At the PBEsol level, V7Mn5C4 (space group P4/mmm) shows a mass density of 6.92 g/cm3, a formation energy with respect to competing phases of 58 meV per atom and an electronic DOS g(EF) of 0.56 per eV per atom.

At the r²SCAN+rVV10 level, TaSbO₅ (space group Cc) (spin polarisation off) shows a mean atomic volume of 12 Å3/atom.

According to r2SCAN, CoPd2Te2 (space group P321) has a theoretical band gap Eg of 0.0 eV.

According to r²SCAN+rVV10, CuMgCdInSe4 (space group Pc) has a total magnetic moment per atom of 0.0 Bohr magnetons per atom.

According to r²SCAN+rVV10, ZrV₂S₅ (space group C2) has a formation energy from the elements of -1.4 eV atom⁻¹.

At the r2SCAN level, Mn₄CoAu (100) (space group P4₂/mmc) shows a surface energy γ of 1.6 J/m².

According to diffusion Monte Carlo on cohesion (with LDA's fixed nodes, against r²SCAN), RbAlSiTe4 (space group I222) has a cohesive energy correction ΔE_coh from diffusion quantum Monte Carlo of 0.13 eV atom⁻¹.

At the HSE06 level, KTl₂ScF₆ (space group Fm3̄m) shows a theoretical band gap Eg of 6.0 eV.

At the r2SCAN level, Sr₂Sc₂Te₅ (space group Immm) shows a mass density of 5.26 g/cm3 and a cohesive energy Ec of 4.21 eV atom⁻¹.

According to r2SCAN, Y₂CrC₂ (space group Pnma) (remark: the magnetic order is undecided) has a largest atomic magnetic moment of 0.80 Bohr magnetons, a μ0M of 0.00 T, a magnitude of the spin polarisation of the Fermi-level density of states of 0.00 % and an energy change from FM to the most stable non-FM ordering of -2 meV per magnetic atom.

According to PBEsol+DMFT at 600 K with a fixed double counting, paramagnetic, ZrMnSi (space group Pnma) (double counting: fixed, bands: pbesol, kelvin: 600) has a charge gap of the paramagnetic DMFT solution of 0.0 eV, a largest persistent on-site moment along one axis in the paramagnetic DMFT solution of 1.70 Bohr magnetons and a largest equal-time local moment along one axis in DMFT of 2.51 Bohr magnetons.

At the r²SCAN+rVV10 level, Co₂GaTaS₆ (space group I4₁/amd) shows a formation energy from the elements of -0.7 eV atom⁻¹.

According to r2SCAN, Tl₄O(CO₃) (space group P2₁/m) has a theoretical minimum direct energy gap of 1.82 eV.

According to r²SCAN+rVV10, Ge₂Bi₅ (space group C2/m) has a total magnetic moment per atom of 0.0 Bohr magnetons per atom.

At the r2SCAN level, V5CrGa3N3 (space group P3m1) shows a mass density of 6.48 g/cm3, a formation energy with respect to competing phases of 54 meV per atom, a cohesive energy Ec of 4.92 eV atom⁻¹ and an electronic DOS g(EF) of 0.54 per eV per atom.

According to r2SCAN, Hf₃WN₆ (space group R3̄) has a formation energy from the elements of -1.5 eV atom⁻¹.